Simulation summary

* wet-etch step in which NH$_3$ in water breaks the Ti-O bond of the TiO$_2$ cluster model Ti(OH)$_3$-OTi(OH)$_3$, extra explicit waters: 3, etchant: 1 M, path: new group binds to the metal first: LC-ωPBE-D3(BJ)/SMD//B3LYP-D4 (remark: this method missed its lab check; the metal has fewer neighbors than in many solids, so may react far more easily than its film; the metal may hold too few waters; ωB97M-V's barriers on metals are below measured ones; forms with a further bridge, which can be much lower, were left out) Gibbs free energy barrier at 25 °C (largest rise from the reactants or any preceding minimum) 59.5 kJ/mol, log10 of the per-bond transition state theory rate in s⁻¹ at 25 °C in 1 M etchant 2.4
* bromellite (beryllium oxide), S$_{O}$: r²SCAN with HSE06 band edges (remark: a further charge may be stable) minimum stable charge state -2 e
* freestanding (110)-oriented tetragonal HfO$_2$ (P42/nmc) thin film with a thickness of 6 cation layers, indices based on a 3.6 × 3.6 × 5.2 Å unit cell, F substituted for 1 O per 26 Å² on each face, 2 F per O removed: r²SCAN+rVV10 (remark: not checked against measurements; it may have no barrier to the lower form; only metastable) average cation Bader charge in cation layer 1 (counted from the surface with the higher vacuum level) 2.67 e, average cation Bader charge in cation layer 2 (counted from the surface with the higher vacuum level) 2.67 e, average cation Bader charge in cation layer 3 (counted from the surface with the higher vacuum level) 2.66 e, average cation Bader charge in cation layer 4 (counted from the surface with the higher vacuum level) 2.67 e, average cation Bader charge in cation layer 5 (counted from the surface with the higher vacuum level) 2.67 e, average cation Bader charge in cation layer 6 (counted from the surface with the higher vacuum level) 2.68 e
* aqueous-phase Ge–O bond scission by HF + H$_3$O⁺ in the GeO$_2$ model cluster Ge(OH)$_2$F-OGe(OH)$_3$, associative route in 1 M pre-associated etchant with 3 extra explicit solvent waters: ωB97M-V/SMD//B3LYP-D4 (remark: this method missed its lab check) gas-phase electronic energy component of the Gibbs free energy of activation at 25 °C -43.6 kJ/mol, implicit solvation term in ΔG‡ (25 °C) -5.8 kJ/mol, ZPE correction to the activation free energy at 25 °C 14.3 kJ/mol, thermal enthalpy component of the free energy barrier at 25 °C -2.7 kJ/mol, activation entropy term −TΔS‡ at 25 °C 63.9 kJ/mol
* amorphous In-Ga-Zn oxide (In:Ga:Zn = 2:1:3), Ga atom (neighbours O at 1.86, 1.90, 1.92, 2.03 and 2.05 Å; nearest metal Zn at 2.70 Å; 3.94 Å from the defect) at interstitial H (charge +1; as a hydroxyl; nearest metals Zn at 2.5 Å, In at 2.7 Å, In at 2.7 Å, In at 2.7 Å and Zn at 2.9 Å): LAK ΔSCF on r²SCAN geometries (remark: not checked against measurements; a learned potential made the glass; includes a lasting rearrangement of the glass; without the cell's charged background, about 0.2 eV higher per unit of positive charge) ΔBE(Ga 2p) relative to the Ga mean in the defect-free film 0.12 eV
* RuO$_4$ on an initially clean, non-crystalline InGaZnO$_4$ surface, non-dissociative adsorption, θ = 0.86 nm⁻²: r²SCAN+rVV10 (remark: one small patch, and a learned potential made the glass) total Bader charge summed over the adsorbate atoms, net of nuclear charge -0.32 e, vacuum energy level shift on adsorption -0.20 eV
* α-quartz silica [P3$_2$21], Be$_{Si}$, charge -1, spin 1/2, about C1 symmetry, nucleus: O with 2 Si at 1.62 Å, 2.66 Å from the atom with the most spin: r²SCAN on HSE06 geometries ¹⁷O C$_Q$ -5.30 MHz, integrated spin magnetization in the atom's Voronoi volume 0.013 electrons
* diamond-cubic germanium, Ru$_{Ge}$, dopant-favourable growth limit, (Δμ_Ru, Δμ_Ge) = (-0.82, 0) eV with respect to the elements: r²SCAN with HSE06 band edges (remark: an unsure finite-size correction; not checked against measurements) energy of formation for net charge 0 with the electron chemical potential at the VBM 2.00 eV, energy of formation for net charge -1 with the electron chemical potential at the VBM 2.58 eV, energy of defect formation with the Fermi level at the gap centre 2.00 eV
* one Sn atom on free-standing monolayer h-BN with a six-atom hole (one ring), where it lands: r²SCAN+rVV10 QTAIM charge of Sn 0.94 e, Hirshfeld-partitioned spin magnetization on Sn 0.00 Bohr magnetons, total spin moment M$_{tot}$ 0 Bohr magnetons, closest Sn–N distance 2.06 angstrom
* the gas-phase dissociative ionization e⁻ + tBuI → CH3CICH3⁺ + CH3 + 2 e⁻, parent molecule: tert-butyl iodide: B2GP-PLYP-D3(BJ)//ωB97X-D3(BJ) (remark: this method's mean absolute error is over its lab check's limit) 0 K thermochemical threshold energy 10.69 eV
* perovskite CaTiO3 with 2 Y for Ca and 1 Ca vacancy in 8 formula units, lowest arrangement found, stress-free, space group Pm, pseudocubic axes a ≤ b ≤ c, single domain at 0 K and fixed strain: GGA-PBEsol (remark: the same calculation in r2SCAN+rVV10 missed its lab check; the perovskite cell's tilts and polarity may come from its cation order; the cell is polar, so this may be a frozen ferroelectric's response; r2SCAN+rVV10 overestimates undoped CaTiO3's permittivity) differential permittivity along a averaged over fields from −1 to +1 MV/cm 124, change in a-axis polarization from 0 to 1 MV/cm 10.90 μC cm⁻², volumetric energy density on charging to 1 MV cm⁻¹ along a 4.58 J/cm³
* SiH(NMe2)3 adsorbed on Si(100)-(2×1), with one H on each dimer atom, non-dissociative adsorption, θ = 0.85 nm⁻²: RPBE-D3//r²SCAN+rVV10 (remark: not checked against measurements) adsorption energy, defined as E(adsorbate/surface) − E(surface) − E(free adsorbate) -0.51 eV
* e + SiCl(NH$_2$) → Cl + Si(NH$_2$)+ + 2e (dissociative ionization, gas phase): r²SCAN-D4//ωB97X-D3(BJ) (remark: not checked against measurements) 0 K thermochemical threshold energy 11.50 eV
* the Σ59 (7-13)[11-2] symmetric tilt grain boundary in fcc Cu: r²SCAN (remark: not checked against measurements) work of separation 2.79 J/m^2
* *MoO$_2$I → *MoOI + *O over Mo(321): RPBE//rev-vdW-DF2 (remark: the top lies below the separated reactants or products) forward activation barrier from the adsorbed reactant -0.10 eV
* gas-phase reaction Al(OH)2 → Al(OH) + OH: r²SCAN-D4//PBE0-D3(BJ) (remark: not checked against measurements) enthalpy of bond dissociation at 298 K 351.4 kJ/mol
* amorphous In-Ga-Zn oxide (In:Ga:Zn = 1:3:2), In atom (neighbours O at 2.04, 2.13, 2.15 and 2.52 Å; nearest metal Ga at 2.92 Å; 2.04 Å from the defect) with the most spin in its sphere at an O vacancy (charge +1; the missing O was bonded to 2 In, 1 Ga and 1 Zn; nearest metals In at 2.0 Å, In at 2.0 Å, Ga at 2.2 Å, Zn at 2.5 Å and Zn at 3.6 Å): LAK on r²SCAN geometries (remark: not checked against measurements; a learned potential made the glass; the isotropic part lacks core polarization; this form is never the stable one in HSE06) isotropic ¹¹⁵In HFCC 3895 MHz, weakest principal hyperfine coupling to the indium-115 nucleus 3814 MHz, second-strongest principal hyperfine coupling to the indium-115 nucleus 3819 MHz, ¹¹⁵In A-tensor principal value (largest by absolute value) 4053 MHz
* TiCl4 adsorbed on hydroxylated rutile SnO2(110), with 4.7 terminal OH and 4.7 bridging OH per nm², coverage 0.78 per nm², intact: r²SCAN+rVV10 total Bader charge summed over the adsorbate atoms, net of nuclear charge -0.09 e, vacuum energy level shift on adsorption 1.09 eV
* gas-phase ion-pair process e⁻ + SiH$_3$(OH) → SiH$_3$⁺ + OH⁻ + e⁻: CCSD(T)//ωB97X-D3(BJ) (remark: not checked against measurements) 0 K thermochemical threshold energy 11.56 eV
* cation-terminated In$_{0.5}$Ga$_{0.5}$As(001) capped with Al$_2$O$_3$, O atom (bonded to 3 Al at 1.76 to 1.95 Å; 5.8 Å into the amorphous Al2O3 from the interface) in a stack: HSE06 ΔSCF (remark: atoms' shifts narrowly missed their lab check; one small model of the interface; the alloy is an ordered stand-in) ΔE$_B$(O 1s) referenced to the average line position inside the a-Al$_2$O$_3$ layer -0.07 eV
* diamond (carbon), Na$_{i}$, q = +1, defect density 1×10²⁰ cm⁻³, RTA at 300 K, without phonon-carrier scattering: PBEsol (partly with r²SCAN force constants) + T-matrix and Boltzmann transport (remark: the same calculation in r2SCAN missed its lab check on dopants that give free carriers; from a small supercell, whose images affect the defect strongly) phonon frequency f_50 at 50% of the accumulated κ$_{ph}$ 4.6 THz, MFP below which phonons contribute 50% of the lattice thermal conductivity 2600 nm
* cubic tungsten (W) [Pm$\bar{3}$n], vacancy-trapped fluorine, the lowest of the inequivalent W sites, vacancies in equilibrium, under 1 bar each of HF and H2, if no compound forms: PBEsol on rescaled r²SCAN geometries (remark: not checked against measurements) base-10 logarithm of the solid solubility of fluorine at 100 °C in atoms per matrix atom -75.3, base-10 logarithm of the solid solubility of fluorine at 400 °C in atoms per matrix atom -43.4, base-10 logarithm of the solid solubility of fluorine at 800 °C in atoms per matrix atom -28.6
* gas-phase electron-impact dissociative ionization GeOF + e⁻ → O⁺ + GeF + 2e⁻: ωB97M-V//ωB97X-D3(BJ) (remark: not checked against measurements) 0 K thermochemical threshold energy 17.73 eV
* amorphous Si3N4 with 4.3 NH2 and 4.3 NH per nm², carrying the product of N-H* + Mo(NtBu)2(NMe2)2 → N-Mo(NtBu)2(NMe2)* + HNMe2, H2 adsorbed, A = 2.33 nm² per cell: HSE06-D3(BJ)//r²SCAN+rVV10 (remark: not checked against measurements; one patch of a glass that a learned potential made; the slab has a lower form) E$_{ads}$ of the molecule (negative = bound) -0.11 eV
* cubic cobalt disilicide (CoSi$_2$) [Fm$\bar{3}$m], Co$_{i}$: r²SCAN (remark: not checked against measurements) defect formation energy (effective), E$_f$^eff, for the on-stoichiometry crystal at 300 °C 0.62 eV
* In-Zn-O in the amorphous phase (In:Zn at. ratio 1:1), Zn atom (bonded to 4 O; 3.69 Å from the defect) at an O vacancy holding one H (charge -1; as H on metal; the missing O was bonded to 2 In and 1 Zn; nearest metals In at 1.6 Å, In at 1.8 Å, Zn at 2.3 Å, In at 3.2 Å and In at 3.3 Å): HSE06 on r²SCAN geometries (remark: such values missed their lab check; a learned potential made the glass; the structure isn't a minimum in HSE06; it may ionize in a larger cell; metals trap two of the electrons, and in HSE06 such forms are almost never as stable as charge +1) ⁶⁷Zn NMR quadrupolar coupling parameter C_Q -21.0 MHz
* rutile TiO$_2$:Ga (3 Ga_Ti + 1 Ga_i per 16 f.u.), most stable configuration found, fully relaxed cell, P1 symmetry, parent rutile axes a ≤ b, monodomain response at 0 K and fixed strain: GGA-PBEsol (remark: the same calculation in r2SCAN+rVV10 missed its lab check; the rutile cell can't hold a distortion that may lower it; undoped rutile TiO2 comes out much too soft) lowest principal static dielectric constant 37.2, intermediate principal static dielectric constant 52.0, static dielectric constant ε$_s$ (largest principal component) 56.1
* GaN in the flat-layer P6_3/mmc-type hexagonal structure (planarity imposed), with Ca on 4.17% and Si on 4.17% of cation sites, σ = 0, single SQS configuration, Ga$_{44}$Ca$_2$Si$_2$N$_{48}$: r²SCAN+rVV10 mean atomic charge of Ga from Bader analysis 1.70 e, mean atomic charge of Ca from Bader analysis 1.42 e, mean atomic charge of Si from Bader analysis 3.12 e, mean atomic charge of N from Bader analysis -1.75 e
* unmodified WO$_3$(001) in the monoclinic phase, ordered monolayer of the carboxylic acid C11H5F17O2 (R-COOH → RCOO* + H*, R = 1H,1H,2H,2H-perfluorodecyl, H* on a surface anion), areal density 1.84 nm⁻², 1-molecule supercell: optB88-vdW on rev-vdW-DF2 geometries (remark: this kind of calculation missed its lab check; such changes were mostly too negative; protons moved, so the layer isn't quite the equation's product) change in work function after coating, taken as the vacuum-level step with band bending neglected -1.02 eV
* gas-phase reaction Ti(iPr)4 → TiH(iPr)3 + propene: CCSD(T)//PBE0-D3(BJ) (remark: not checked against measurements; the saddle lies below the separated products) ΔH‡_298K for a single step 112.6 kJ/mol
* AlN(0001) with 0.75 ML NH$_2$ + 0.25 ML NH$_3$ on the surface Al atoms, (cyclopentadienyl)tris(dimethylamido)hafnium adsorbed, A = 1.00 nm² per cell: transition-state theory on HSE06-D3(BJ)//r²SCAN+rVV10 (remark: not checked against measurements; the polar slab has an unscreened field) Arrhenius activation energy of molecular desorption at 250 °C 0.72 eV, log10(k$_{des}$/s⁻¹) for molecular desorption at 150 °C 10.5, log10(k$_{des}$/s⁻¹) for molecular desorption at 250 °C 12.2
* wet-etch step in which aqueous F⁻ breaks the Si-N bond of the SiCN cluster model Si(NH$_2$)$_3$-NHCH$_3$, 3 additional explicit water molecules, 1 M etchant, associative mechanism: LC-ωPBE-D3(BJ)/SMD//B3LYP-D4 (remark: this method missed its lab check; in ωB97M-V/SMD it lies below a neighboring minimum, so is no barrier from that side) ΔG of TS2 vs. separated reactants (H transfer, 25 °C) 55.9 kJ/mol